Within HSE06, an N dangling bond (backed by two Si and one Ga) with added H near the interface of Si3N4 on the polar faces of Al0.25Ga0.75N (1.3 Å into the amorphous Si3N4 from interface 1, the metal face, (0001), of Al0.25Ga0.75N against Si3N4) (remark: one site in one model; a lower structure may be missing; a form with H as a separate proton is probably lower; not checked against measurements) is found to have a hydrogen binding energy relative to the interstitial 5.7 Å inside amorphous Si₃N₄, with the Fermi level at the Al₀.₂₅Ga₀.₇₅N valence band maximum (positive if bound) of -1.11 eV.